DFT results

PBEsol on rescaled r2SCAN geometries predicts that cleavage along a (111) plane doped with Pb at Al sites in Al in No. 225 (3.63 Pb per nm² or 1 per 4 primitive cells of the plane, neutral cell, cut between atomic planes 2.30 Å apart) (remark: the same calculation in r2SCAN missed its lab check) has a relaxed ΔW_sep per Pb atom (bulk-to-surface E_seg, negative if embrittling) of -1.66 eV and a relative change in relaxed cleavage energy compared with the pristine crystal of -48.7 %.